First-principles data

Formula & Space group & System & Method & Remark & Base-10 logarithm of the solid solubility of helium at 100 °C in atoms per matrix atom & Base-10 logarithm of the solid solubility of helium at 400 °C in atoms per matrix atom & Base-10 logarithm of the solid solubility of helium at 800 °C in atoms per matrix atom \\
\hline
Cu (copper) & Fm-3m, cubic & He at a vacancy trap site, 1 bar He, equilibrium vacancies, compound phases excluded & r²SCAN+rVV10 on rescaled r²SCAN geometries & not checked against measurements & -44.6 & -27.3 & -19.3 \\
W & Im-3m & He trapped at a vacancy, vacancies in equilibrium, under 1 bar of He, if no compound forms & PBEsol on rescaled r²SCAN geometries & not checked against measurements & -73.4 & -43.4 & -29.5 \\
TiN (titanium mononitride) & Fm-3m, cubic & interstitial helium atom (He_i), in equilibrium with helium at 1 bar, assuming no compound precipitates & RPBE on rescaled r²SCAN geometries & not checked against measurements & -76.5 & -45.4 & -31.0 \\